Computed values

* L12 PdAu₃: RPBE density of states within about 0.4 eV of the Fermi level 0.366 states/eV per atom
* Ti₂CrN₃(010) surface (space group Immm, No. 71), film thickness 8.4 Å: GGA-PBE net magnetic moment 0.39 μB/atom
* Sc₂Ni₂Sn(100) surface (space group P4/mbm, No. 127), film thickness 7.1 Å: r²SCAN density of states within about 0.2 eV of the Fermi level 0.656 states/eV per atom
* Tl2TiF6 (space group P-3m1): GGA-PBE volume 17.6 Å³/atom
* hcp cobalt metal(0001) surface, film thickness 17.8 Å: GGA-PBEsol theoretical band gap 0.00 eV; vs experiment: bulk Co (P63/mmc): band gap = 0 eV (a metal, no gap)
* L11 CuNi (space group R-3m), (11-20) surface, 7.4 Å film: LDA density of states within about 0.2 eV of the Fermi level 1.160 states/eV per atom
* HfSeS (space group Cm), sheet, 2 layers: PBE+D3(BJ) cleavage energy 0.42 J/m2
* SiGe5N8 (space group R-3m): SevenNet-0 (machine-learned potential) volume 10.0 Å³/atom